Calculated properties

| formula | symmetry | system | functional | remark | result | lab value |
|---|---|---|---|---|---|---|
| gamma-tin nitride | - | at the r2SCAN geometry | G₀W₀@HSE06 | - | calculated least direct gap 1.88 eV | band gap = 1.55 eV (γ, spinel) |
| niobium pentabromide (NbBr5) | P-1, triclinic | geometry: r2SCAN-rVV10 | QSGW | - | calculated least direct gap 3.65 eV | - |
| sodium telluride (Na2Te) | Fm-3m, cubic | - | r2SCAN+rVV10, corrected for spin-orbit coupling | - | calculated band gap 2.41 eV | - |
| iridium(III) sulfide (Ir2S3) | Pbcn, orthorhombic | - | PBEsol | - | volume 15.5 Å³ per atom | - |
| EuBiW2O9 | Pnma, orthorhombic | - | r2SCAN+rVV10, corrected for spin-orbit coupling | - | calculated band gap 0.51 eV | - |
| potassium triborate (KB3O5) | P2_1/c, monoclinic | - | HSE06 | - | lattice constant a 9.381 Å; lattice constant c 21.216 Å; cell angle β 94.03 degrees | - |
| tetragonal barium tungstate | - | - | LAK | - | lattice constant a 5.675 Å; lattice constant c 12.757 Å | a = 5.64, c = 12.689 Å (tetragonal) |
| cadmium oxide (CdO) | Fm-3m, cubic | - | PBE | the same as its TO mode, since it is a metal in this method | LO phonon at Γ 228 cm⁻¹ | zone-centre LO phonon = 65.5 meV |